Calculations on the aqueous Cd–Te oxidation reaction between Br2 and the Cd(OH)(H2O)2–TeH molecular cluster model of CdTe (alternative path (not the lowest found) via multi-step oxidation, 3 extra explicit waters, 1 M etchant) with ωB97M-V/SMD//B3LYP-D4 (remark: this method missed its lab check; rough, as a constrained structure stands in for a saddle; the vibrations don't confirm a saddle; the metal has fewer neighbors than in many solids, so may react far more easily than its film; the metal may hold too few waters; ωB97M-V's barriers on metals are below measured ones) yield a Gibbs energy barrier at 25 °C (largest rise from the reactants or any minimum reached first) of 13.7 kJ/mol.
With ωB97M-V/SMD//B3LYP-D4, we obtain for the aqueous cleavage of the Si-N bond of Si(OPO(OH)2)(OH)2-NHSiH3 (a cluster model of nitride in phosphoric acid) by H2PO4⁻ (1 M etchant, 3 more waters treated explicitly, associative channel) (remark: this method missed its lab check; ωB97M-V's Si-N barriers are far below those from measured etch rates) a Gibbs energy barrier at 25 °C (largest rise from the reactants or any minimum reached first) of 34.5 kJ/mol and a log10 of the Eyring rate per bond in s⁻¹ (25 °C, 1 mol/L of etchant) of 6.7.
With LC-ωPBE-D3(BJ)/SMD//B3LYP-D4, we obtain for wet-chemical scission of the hafnium silicate model compound SiF3–OHf(OH)3 at its Si–O linkage by F⁻ in aqueous medium (1 M etchant, 3 more waters treated explicitly, associative channel) (remark: this method missed its lab check; the metal has fewer neighbors than in many solids, so may react far more easily than its film; the metal may hold too few waters; forms with a further bridge, which can be much lower, were left out) a Gibbs energy barrier at 25 °C (largest rise from the reactants or any minimum reached first) of 41.6 kJ/mol and a log10 of the Eyring rate per bond in s⁻¹ (25 °C, 1 mol/L of etchant) of 5.5.
Calculations on the oxidation of SiF3-CH2SiH3 at the Si-C bond by CH₃CO₃H in water (a cluster model of SiC or SiCO) (stepwise oxidation mechanism, 3 additional explicit waters, etchant concentration 1 mol/L) with ωB97M-V/C-PCM//B3LYP-D4 (remark: this method missed its lab check; probably too high, as this functional overestimates saddles with a long O-O bond) yield a Gibbs energy barrier at 25 °C (largest rise from the reactants or any minimum reached first) of 147.2 kJ/mol and a log10 of the Eyring rate per bond in s⁻¹ (25 °C, 1 mol/L of etchant) of -13.0.
Calculations on the aqueous cleavage of the Si-B bond of SiF3-BH3⁻ (a cluster model of boron-doped silicon) by HF (1 M etchant, 3 more waters treated explicitly, associative channel) with ωB97M-V/SMD//B3LYP-D4 (remark: this method missed its lab check) yield a Gibbs energy barrier at 25 °C (largest rise from the reactants or any minimum reached first) of 120.6 kJ/mol, a log10 of the Eyring rate per bond in s⁻¹ (25 °C, 1 mol/L of etchant) of -8.3 and a log10 of the second-order Eyring rate constant per bond in L mol⁻¹ s⁻¹ (25 °C, dilute limit) of -8.3.